ωB97M-V//r2SCAN+rVV10 run on GaF3(01-12) surface at a six-coordinate site, ligand transfer F* + SiCl2(CH3)2 → Cl* + SiFCl(CH3)2, which hands Cl to a top Ga atom (originally bonded to 6 F), 2.01 nm^2 surface supercell (remark: not checked against measurements) finished: adsorption energy before reaction (negative if bound) = -1.06 eV, reaction energy (from the separated reactants to the separated products) = -0.71 eV, reaction energy (from the separated reactants to the adsorbed products, before desorption) = -1.97 eV, desorption energy of the gaseous product = 1.25 eV